Simulation summary

HSE06 hybrid DFT predicts that an In atom (bonded to 6 O at 2.14 to 2.24 Å; 2.8 Å into the amorphous In3GaZn2O8 from the interface) in a stack of amorphous In3GaZn2O8 with an amorphous Al2O3 overlayer (remark: one small model of the interface) has an intrinsic-atomic-orbital (IAO) charge of In (ground state) of 1.28 e.

LAK gives orthorhombic SnNiLa (Pnma, no. 62) (crystal structure from r²SCAN, cell edges b, c, a in order of increasing length) a ballistic conductance per area (across the (001) plane) of 0.253 ×10¹⁵ S/m², a ballistic conductance per area (across the (100) plane) of 0.351 ×10¹⁵ S/m², a ballistic conductance per area (across the (010) plane) of 0.350 ×10¹⁵ S/m², a ballistic conductance per area (across the (110) plane) of 0.340 ×10¹⁵ S/m², a ballistic conductance per area (across the (101) plane) of 0.313 ×10¹⁵ S/m² and a ballistic conductance per area (across the (011) plane) of 0.317 ×10¹⁵ S/m².